Simulation summary

copper germanium sulfide (100) surface [Imm2], 5.6 Å slab | GGA-PBEsol | DOS within ~0.2 eV of E_F: 0.290 states/eV per atom
Pd4Si, thin (101)-oriented layer, ≈9 Å thick, Pd → Au substitution at the outermost Pd sites | HSE | DOS within ~0.2 eV of E_F: 0.277 states/eV per atom
Hf5RhSb2 (100) surface [I4/mcm], 10.9 Å slab | GGA-PBEsol | DOS within ~0.2 eV of E_F: 1.025 states/eV per atom
Pu2Pd2In [P4/mbm], (100) surface, 11.1 Å film | LDA (remark: not the ground state) | DOS within ~0.2 eV of E_F: 3.752 states/eV per atom | spin polarisation near the Fermi level: 83.01 % | largest local spin magnetic moment μ_spin: 5.048 Bohr magnetons
AuCuIn (001) surface [I4/mmm], 6.8 Å slab | vdW-DF-cx | DOS within ~0.2 eV of E_F: 0.446 states/eV per atom
ScAu, thin (110)-oriented layer, ≈14 Å thick, Sc → Mn substitution at the outermost Sc sites | HSE | DOS within ~0.2 eV of E_F: 0.373 states/eV per atom | spin polarisation near the Fermi level: -0.08 % | largest local spin magnetic moment μ_spin: 4.663 Bohr magnetons
TiV2NiSi2 [R-3m], (11-20) surface, 5.5 Å film | r²SCAN (remark: doubtful) | DOS within ~0.2 eV of E_F: 0.792 states/eV per atom | spin polarisation near the Fermi level: 9.83 % | largest local spin magnetic moment μ_spin: 2.426 Bohr magnetons
FePt2Zn (110) surface [P4/mmm], 9.8 Å slab | LDA | DOS within ~0.2 eV of E_F: 0.743 states/eV per atom | spin polarisation near the Fermi level: -45.77 % | largest local spin magnetic moment μ_spin: 2.954 Bohr magnetons
Cr2B [Fddd], (010) surface, 5.5 Å film | r²SCAN | DOS within ~0.2 eV of E_F: 0.818 states/eV per atom
YNi2Cu4 (101) surface [I4/mmm], 3.8 Å slab | LDA | DOS within ~0.2 eV of E_F: 0.545 states/eV per atom
CrPd8 [I4/mmm] | r2SCAN+rVV10 (remark: not the ground state) | DOS within ~0.2 eV of E_F: 1.475 states/eV per atom | spin polarisation near the Fermi level: 44.88 % | largest local spin magnetic moment μ_spin: 3.314 Bohr magnetons
RhPdAgIn [F-43m], (110) surface, 9.0 Å film | GGA-PBEsol | DOS within ~0.2 eV of E_F: 0.417 states/eV per atom
MgLu2Ge2 (100) surface [P4/mbm], 10.6 Å slab | BEEF-vdW | DOS within ~0.2 eV of E_F: 0.400 states/eV per atom
Sc3Rh2Ag [P4/mmm] | HSE (remark: doubtful) | DOS within ~0.2 eV of E_F: 0.444 states/eV per atom
Ti5WGe2Si2 (100) surface [Cmmm], 5.3 Å slab | rev-vdW-DF2 | DOS within ~0.2 eV of E_F: 1.027 states/eV per atom
ScHfCuGa (110) surface [F-43m], 9.2 Å slab | vdW-DF | DOS within ~0.2 eV of E_F: 0.972 states/eV per atom | spin polarisation near the Fermi level: 1.40 % | largest local spin magnetic moment μ_spin: 0.032 Bohr magnetons
TaRuCo2 (100) surface [I4/mmm], 7.4 Å slab | HSE | DOS within ~0.2 eV of E_F: 0.574 states/eV per atom
Ba2TiMnSe6 [P-3m1] | HSE (remark: not the ground state) | DOS within ~0.2 eV of E_F: 0.123 states/eV per atom | spin polarisation near the Fermi level: 76.02 % | largest local spin magnetic moment μ_spin: 3.510 Bohr magnetons
V2MnPd8 (001) surface [C2/m], 11.7 Å slab | r2SCAN+rVV10 | DOS within ~0.2 eV of E_F: 0.771 states/eV per atom | spin polarisation near the Fermi level: 48.96 % | largest local spin magnetic moment μ_spin: 4.283 Bohr magnetons
Y3C2 (11-20) surface [R-3m], 7.2 Å slab | vdW-DF3-opt2 | DOS within ~0.2 eV of E_F: 0.394 states/eV per atom
Y6AlSb2 (10-10) surface [P-62m], 7.1 Å slab | r²SCAN | DOS within ~0.2 eV of E_F: 1.158 states/eV per atom
SrPtCuAs2 [P4/nmm], (100) surface, 8.7 Å film | r2SCAN+SOC | DOS within ~0.2 eV of E_F: 0.356 states/eV per atom
SrPdZnSn2 (100) surface [P4/nmm], 6.8 Å slab | r2SCAN+D3(BJ) (remark: doubtful) | DOS within ~0.2 eV of E_F: 0.611 states/eV per atom
Zr3NO [R-3] | WC | DOS within ~0.2 eV of E_F: 0.497 states/eV per atom
MoAs2 [Cmc21] | r²SCAN | DOS within ~0.2 eV of E_F: 0.170 states/eV per atom
Fe4Ni5, (100) film, about 11 Å thick ({110} on the underlying cubic axes) | mBEEF | DOS within ~0.2 eV of E_F: 0.755 states/eV per atom | spin polarisation near the Fermi level: -66.07 % | largest local spin magnetic moment μ_spin: 3.066 Bohr magnetons
iridium monoboride [Pnma] | GGA-PBEsol | DOS within ~0.2 eV of E_F: 0.119 states/eV per atom
Fe3As (0001) surface [P6_3/mmc], 10.5 Å slab | r²SCAN | DOS within ~0.2 eV of E_F: 0.670 states/eV per atom | spin polarisation near the Fermi level: -45.63 % | largest local spin magnetic moment μ_spin: 2.947 Bohr magnetons
Ru4Rh3Ni (11-20) surface [P-6m2], 5.4 Å slab | HSE | DOS within ~0.2 eV of E_F: 0.551 states/eV per atom | spin polarisation near the Fermi level: -2.29 % | largest local spin magnetic moment μ_spin: 1.763 Bohr magnetons
Ta4WRu (110) surface [P4/mmm], 4.5 Å slab | r²SCAN | DOS within ~0.2 eV of E_F: 1.289 states/eV per atom
Zr3Se2 [I4/mmm] | HSE | DOS within ~0.2 eV of E_F: 0.259 states/eV per atom
Ta6WMo5 (001) surface [Immm], 20.3 Å slab | BEEF-vdW | DOS within ~0.2 eV of E_F: 0.766 states/eV per atom